Computed values

Task: estimate the phonons at Γ and the response to a field (r2SCAN) result for Na2In2Bi2Sb5As (Pmn21).
Answer: static relative permittivity supplied to AMSET 18.7 and effective polar optical phonon energy ħω_po 12 meV

Task: estimate the phonons at Γ and the response to a field (r2SCAN) result for AgZnGaS$_3$ (Cm, No. 8).
Answer: static relative permittivity supplied to AMSET 9.0 and effective polar optical phonon energy ħω_po 38 meV